Simulation summary

We ran RPBE on a surface Si vacancy on Si-terminated TiSi2(110) (C49 structure) (surface atoms repositioned to the most stable arrangement identified in the cell of the ideal termination) (remark: the same calculation in r2SCAN missed its lab check on pure metals' adatoms; uses lower magnetic states in which it wasn't relaxed; this form of the face wouldn't be stable in equilibrium) and found that its barrier height for migration along the [001] direction is 0.72 eV and its migration barrier along [001] relative to the lowest metastable state on the path is 0.41 eV.

When the aluminum–vacancy complex (Al_Si–V_O) in low quartz (silica) (net charge +1 e) is calculated with r2SCAN (remark: such values missed their lab check; an unsure alignment), the initial-state O 1s core-level binding energy shift relative to the pristine crystal for an atom 5.1 Å from the defect center is 0.54 eV, the silicon 2p initial-state core-level shift (CLS) in binding energy with respect to the pristine crystal, for the one atom with the lower value among 2 inequivalent types 5.2 Å from the center of the defect is 0.23 eV, the initial-state Si 2p core-level binding energy shift relative to the pristine crystal, averaged over 2 atoms at 5.2 Å from the defect center (higher value of 2 inequivalent site types at that distance) is 1.70 eV and the initial-state O 1s core-level binding energy shift relative to the pristine crystal for an atom 6.6 Å from the defect center is 1.24 eV.

We ran transition-state theory on r²SCAN+rVV10 on the reaction Si-O + NH3 → Si-NH2 + H-O of one molecule with one Si-O bond in a-MgSiO3 (at a single typical bond 1.61 Å long, where the attacked silicon has 4 Si–O bonds and the leaving oxygen has 1 O–Si and 3 O–Mg bonds, the reacting one at 82°, 99° and 113° to the others) (remark: not checked against measurements; a learned potential made the glass; other bonds change too; includes the molecule's move from another atom, where it may react more easily; the attacked bond doesn't fully break; no tunnelling or back reaction) and found that its lg A at 25 °C (prefactor A in s⁻¹, incl. ZPVE contribution) is 15.3, its lg A at 400 °C (prefactor A in s⁻¹, incl. ZPVE contribution) is 14.0 and its lg A at 900 °C (prefactor A in s⁻¹, incl. ZPVE contribution) is 13.6.

When *CH2CHCHCHO + *O → *CH2CHCHCO + *OH on Ir(211) is calculated with harmonic transition-state theory on r²SCAN+rVV10//rev-vdW-DF2 (remark: the same calculation in rev-vdW-DF2 missed its lab check on barriers; a much lower path may exist), the log10 of the forward reaction rate per site in s⁻¹ at unit coverages and 200 °C is -11.9, the log10 of the forward reaction rate per site in s⁻¹ at unit coverages and 300 °C is -7.5, the log10 of the forward reaction rate per site in s⁻¹ at unit coverages and 400 °C is -4.5 and the base-10 logarithm of the per-site reverse rate constant in s⁻¹ at 300 °C and unit coverages is -5.1.

When an ordered monolayer of the alcohol C8H18O (R-OH → RO* + H*, R = octyl, H* on a surface anion) on pristine anatase TiO2(101) (molecular coverage 5.17 nm⁻², 2 per periodic cell) is calculated with optB88-vdW on rev-vdW-DF2 geometries (remark: not checked against measurements; protons moved, so the layer isn't quite the equation's product), the SAM formation energy per molecule vs the unfunctionalized surface and gas-phase precursor (negative if exothermic) is -1.91 eV.

We ran r2SCAN on a near-interface Si dangling bond with two C and one N back-bonds at nitrided SiO2 on 4H-SiC(11-20) (0.6 Å into the 4H-SiC from interface 1, total charge 0, reaction: Si-H → H in one of that atom's back bonds) (remark: one path at one site in one model; the bonds that change differ from those named; the same calculation in HSE06 missed its lab check) and found that its ETS − EIS is 3.16 eV, its reverse activation energy is 0.52 eV and its ΔE = E_final − E_initial is 2.64 eV.

When the reaction O-H* + SiH4 → O-SiH3* + H2 (first ligand exchange) on hydroxylated α-Al2O3(0001), with 15.3 bridging OH per nm² (1.37 nm² cell) is calculated with transition-state theory on r²SCAN+rVV10 (remark: this method missed its lab check on barriers), the log k (base 10, s⁻¹) referenced to the adsorbed state, T = 300 °C is -1.3 and the log k (base 10, s⁻¹) referenced to the adsorbed state, T = 400 °C is 0.6.

We ran harmonic transition-state theory on RPBE//rev-vdW-DF2 on the reaction Mo(NH2)(Cp)* → Mo(NH2)* + (Cp)* on Mo/N-terminated β-Mo2N(001) (remark: DFT didn't follow the whole path) and found that its log10 k_fwd (s⁻¹) at 200 °C is -4.6, its log10 k_fwd (s⁻¹) at 300 °C is -1.5, its log10 k_fwd (s⁻¹) at 400 °C is 0.7 and its base-10 logarithm of the per-site reverse rate constant in s⁻¹ at 300 °C and unit coverages is 9.6.

We ran r²SCAN ΔSCF on the gallium self-interstitial (Ga_i) in monoclinic gallium oxide (charge +1, atom: Ga with 4 O at 1.95 to 2.04 Å and 1 Ga at 2.26 Å, part of the defect) (remark: such values missed their lab check, which had only other elements) and found that its Ga 2p core-level binding energy shift relative to the average over Ga sites in the perfect crystal is -0.31 eV, its Ga 2p initial-state CLS vs. site-averaged Ga in the defect-free host is 0.36 eV and its ΔEB(Ga 2p) due to final-state effects (vs. site-averaged Ga in the pristine host) is -0.67 eV.

When the gas-phase ion-pair formation e⁻ + Ta(OMe)3 → Ta(OMe)2⁺ + OCH3⁻ + e⁻ is calculated with ωB97M-V//ωB97X-D3(BJ) (remark: not checked against measurements; a ground state's spin is unsure), the thermochemical threshold Eth(0 K) is 9.94 eV.

When a free pair of neutral silicon and mercury atoms (energetically lowest electronic state obtained) is calculated with scalar-relativistic r²SCAN, the HOMO energy at 0.6 Å is -7.08 eV, the HOMO energy at 0.7 Å is -7.13 eV, the HOMO energy at 0.8 Å is -6.75 eV, the HOMO energy at 0.9 Å is -5.61 eV, the HOMO energy at 1 Å is -5.47 eV and the HOMO energy at 1.1 Å is -5.85 eV.

When the P21/c monoclinic phase of HfO2 with Co dopants at 9.38% of cation sites and charge-neutralizing O vacancies at 4.69% of sites (zero pressure, one Hf29Co3O61 SQS) is calculated with r2SCAN (remark: not checked against measurements), the ε∞ (mean) is 4.51.

We ran PBE0-D3(BJ)//ωB97X-D3(BJ) on gas-phase abstraction from AlH(CH3)2 by atomic hydrogen to form Al(CH3)2 and H2 and found that its ΔrH(298 K) is -79.0 kJ mol⁻¹.

When Pca2₁ ZrO2 with 6.25% Bi on cation sites, compensated by vacancies on 1.56% of O sites (fully relaxed (zero stress), one Zr30Bi2O63 SQS realization, single ferroelectric domain, Voigt axes 1 ∥ long lattice vector and 3 ∥ P counted from fluorite) is calculated with HSE06 (remark: not checked against measurements), the elastic modulus C44 is 84 GPa, the elastic modulus C55 is 72 GPa and the elastic modulus C66 is 106 GPa.

When interstitial Ti in monoclinic HfO2 in P21/c (charge -1, spin 1/2, about C1 symmetry, nucleus: Hf with 7 O at 2.03 to 2.27 Å, 5.09 Å from the atom with the most spin) is calculated with r²SCAN on HSE06 geometries (remark: hardly checked against measurements for such a metal; the orbital term is left out, and may be large; the isotropic part lacks core polarization), the isotropic hyperfine coupling constant of ¹⁷⁷Hf is 7.81 MHz and the ¹⁷⁷Hf anisotropic hyperfine parameter b (A∥ = a + 2b) is -0.22 MHz.

We ran HSE06 on r²SCAN geometries on a Ga atom (bonded to 4 O; 3.91 Å from the defect) at interstitial H (charge +1; as a hydroxyl; nearest metals Zn at 2.3 Å, Zn at 2.4 Å, In at 2.6 Å, In at 2.6 Å and In at 2.8 Å) in In-Ga-Zn oxide (amorphous, 3:1:2 metal atomic ratio) (remark: such values missed their lab check; a learned potential made the glass) and found that its ⁷¹Ga C_Q is -20.1 MHz.

We ran LAK ΔSCF on r²SCAN geometries on a Hf atom (bonded to 4 O at 1.98 to 2.29 Å, 1 Al at 2.91 Å and 1 Ti at 3.27 Å; 2.6 Å into the monoclinic HfO2(001) from the electrode's outer plane) in a stack of monoclinic HfO2(001) film with Ti3AlC(001) top and bottom electrodes (remark: atoms' shifts narrowly missed their lab check; one small model of the interface; the stack's own moments are left out; a final state screened by an electron from the metal, up to 1 eV under the poorly screened one; the oxide's binding energies are probably too high) and found that its ΔEB(Hf 4f) relative to HfF4 vapor (solid referred to the Fermi level, vapor to the vacuum level) is -8.92 eV.

We ran r²SCAN-D4//ωB97X-D3(BJ) on the exchange reaction MoOCl4(g) + Zn(C2H5)2(g) → MoO(C2H5)Cl3(g) + Zn(C2H5)Cl(g) (remark: not checked against measurements) and found that its ΔrH(298 K) is -80.7 kJ mol⁻¹.

When gaseous Ru(allyl)⁺ (triplet, cation of: (allyl)ruthenium) is calculated with B2GP-PLYP-D3(BJ)//ωB97X-D3(BJ) (remark: the singlet is spin-contaminated, so the true gap is probably about twice this), the Eel(S = 0) − Eel(S = 1) is 0.36 eV.

We ran r²SCAN-D4//ωB97X-D3(BJ) on the gas-phase reaction RuO4 + SiF(OSiH3)3 → RuO3(OSi(OSiH3)3)F (second reactant: a molecular model of a fluoride; surface modeled: silica) (remark: not checked against measurements; the saddle lies below the product; a lower saddle may exist) and found that its enthalpy barrier at 298 K with respect to the free reactants on the singlet potential energy surface is 116.7 kJ mol⁻¹.

We ran r2SCAN on an O atom (bonded to 2 Ga and 1 Zn; 3.24 Å from the defect) at an O vacancy holding one H (charge -1; as H on metal; the missing O was bonded to 1 In, 1 Ga and 2 Zn; nearest metals Ga at 1.7 Å, Zn at 1.9 Å, In at 2.4 Å, Zn at 2.5 Å and Ga at 3.5 Å) in amorphous InGaZnO4 quenched at 3 K/ps (remark: not checked against measurements; a learned potential made the glass; it may ionize in a larger cell; metals trap two of the electrons, and in HSE06 such forms are almost never as stable as charge +1; without the cell's charged background, about 0.2 eV higher per unit of positive charge; with the core hole its sign may differ) and found that its initial-state chemical shift of the O 1s binding energy from its mean in the defect-free film is -0.46 eV and its initial-state oxygen 1s core-electron binding energy minus that of the same atom without the defect is -0.32 eV.

When titanium-doped wurtzite Al0.67Sc0.33N (6.25% of the cation sites) with 2.08% compensating cation vacancies (zero pressure, one Al28Sc16Ti3N48 SQS) is calculated with LDA, the static k value perpendicular to the c-axis at fixed strain is 10.61 and the εzz (static, z ∥ c) at constant strain is 19.39.

When an O atom (neighbours Zn at 1.88 Å (which has 2 O), Zn at 2.01 Å (3 O), Ga at 2.05 Å (5 O), Zn at 2.23 Å (4 O); 2.55 Å from the defect) at an O vacancy holding one H (charge 0; as H on metal; the missing O was bonded to 4 Zn; nearest metals Zn at 1.8 Å, Zn at 1.8 Å, Zn at 2.2 Å, Zn at 2.7 Å and Zn at 3.3 Å) in amorphous Ga-Zn oxide (Ga:Zn = 1:5) is calculated with LAK on r²SCAN geometries (remark: not checked against measurements; a learned potential made the glass; it may ionize in a larger cell; this form is never the stable one in HSE06), the oxygen-17 isotropic hyperfine coupling (HFC) is -59.5 MHz, the smallest-magnitude principal value of the ¹⁷O hyperfine tensor is -48.1 MHz, the intermediate-magnitude principal value of the ¹⁷O hyperfine tensor is -48.5 MHz and the largest-magnitude principal value of the ¹⁷O hyperfine tensor is -81.9 MHz.

When a surface N atom (bonded to 5 Ti, and to Si of the adsorbate; level with the adsorbate-free surface's top heavy atom; one of 2 alike) beside reacted trisilylamine (rearranged) on TiN(100) (clean surface) (coverage = 0.86/nm2) is calculated with PBEsol ΔSCF on r²SCAN+rVV10 geometries (remark: its lab check passed, but had no case like this; other products may be lower), the nitrogen 1s electron binding energy below the Fermi level after calibration against a single experimental peak is 397.31 eV and the EB(N 1s) − EB(substrate N 1s) is -0.12 eV.

We ran HSE06-D3(BJ)//r²SCAN+rVV10 on the etch step (*N)2(*NH)SiCl + H2O(g) → (*N)2(*NH)Si(OH) + HCl(g) (H2O replacing Cl) on (0001) surface of β-Si3N4 terminated by Cl (6.0 nm⁻²) and NH (6.0 nm⁻²) (computational cell spanning 1.50 nm² in the surface plane) (remark: r2SCAN+rVV10 missed its lab check on barriers) and found that its intrinsic activation barrier (referenced to the adsorbed reactants) is 1.42 eV, its transition state energy ETS referenced to the free reactants is 1.27 eV, its reverse barrier from the adsorbed products is 1.72 eV and its overall reaction barrier, taken as the greatest climb from any state to a later one on the energy profile including desorption is 1.42 eV.

When the reaction [C4H9S]* + MoCl5 → Cl* + [C4H9S]MoCl4 at a full inhibitor layer of butanethiol (bound by BuSH → C4H9S* + ½ H2; 5.7 per nm²), less one molecule per cell, on bare Ru(0001) slab (surface cell area 1.57 nm², p = 10 Pa) is calculated with transition-state theory on optB88-vdW//r²SCAN+rVV10 (remark: not checked against measurements; from a constrained structure, not a true saddle; the adsorbed precursor is ionized, so this holds only at about one per cell; the separated products may be too high; the top may be a constrained point on the way into the layer; with estimated vibrations), the log10 of the net turnover frequency in s⁻¹ at 250 °C, neglecting competing reactions is -6.8, the log10 of the net turnover frequency in s⁻¹ at 400 °C, neglecting competing reactions is -1.2 and the log10 of the net turnover frequency in s⁻¹ at 550 °C, neglecting competing reactions is 0.7.

We ran PBEsol on polar o-Hf0.5Zr0.5O2 with 6.25% of the cations replaced by Sn (zero pressure, one Hf15Zr15Sn2O64 SQS) and found that its mean static dielectric constant at fixed strain is 24.1, its static relative permittivity εr along the long axis a at constant strain is 20.9, its static relative permittivity εr along the b axis at constant strain is 26.2 and its polar-axis (c) static dielectric constant, strain-clamped is 25.2.

When an uncharged 180° domain wall in an SnS-type monolayer of SnSe (at +2% strain along the armchair axis with the other axis held, started on a row with an upper metal, two walls per 10 cells) is calculated with r²SCAN+rVV10 (remark: not checked against measurements; the wall may be at a saddle, and functionals differ widely), the DW energy EDW (negative if the striped state is preferred) is 61.11 meV/Å, the wall width (from the steepest gradient between rows) is 6.7 Å and the ratio of the peak polar displacement between domain walls to that of the monodomain layer is 0.99.

We ran r²SCAN+rVV10 on a shorted capacitor of tetragonal (P42/nmc) HfO2 (100) between Mo(110) electrodes (8 cation planes thick, clamped to the polar phase's lattice, pseudocubic indices, fourfold axis in the plane along the polar phase's long axis, bcc Mo strained to fit the film, abrupt single-domain model, planes counted from an interface, mean of both sides) (remark: not checked against measurements) and found that its N(EF) in cation plane 1 is 0.165 per eV per cation, its N(EF) in cation plane 2 is 0.011 per eV per cation, its N(EF) in cation plane 3 is 0.000705 per eV per cation and its N(EF) in cation plane 4 is 5.6e-05 per eV per cation.

When rock-salt MgO with 2 Be for Mg in 16 formula units (one quasi-random cell, (111) film at +1% biaxial strain, space group P1, pseudocubic axes a ≤ b ≤ c) is calculated with r²SCAN+rVV10 (remark: not checked against measurements), the lattice constant a is 4.186 Å, the b-axis lattice constant is 4.186 Å, the unit cell parameter c is 4.207 Å, the V_cell/Z is 18.42 Å^3 and the maximum angular distortion of the unit cell from 90° is 1.1 °.

When the Si adatom on Si-terminated fluorite NiSi2(311) (ideal bulk truncation, energetically most favorable termination) is calculated with r²SCAN + transition-state theory with r²SCAN vibrations (remark: this method missed its lab check on pure metals' adatoms; a lower path may exist; this ideal face wouldn't be stable in equilibrium), the log10 of the defect diffusion coefficient in cm²/s at 300 °C perpendicular to [0-11] is -11.7.

When BH2(a) → BH(a) + H(a) on the Mo(321) facet is calculated with rev-vdW-DF2, the boron-hydrogen distance in the activated complex (bond being broken) is 1.79 Å, the ν_imag of the transition state (magnitude, slab frozen) is 763 cm⁻¹, the net atomic Bader charges summed over the adsorbate in the transition state is -0.95 e and the ZPE correction to Ea,fwd is -0.09 eV.